DFT results

Crystal, Symmetry, Theory, Centroid of the Ba-projected phonon DOS [cm-1], Centroid of the Hf-projected phonon DOS [cm-1], Centroid of the O-projected phonon DOS [cm-1]
HfBa6O8, "Fm-3m, No. 225", r2SCAN, 96, 146, 303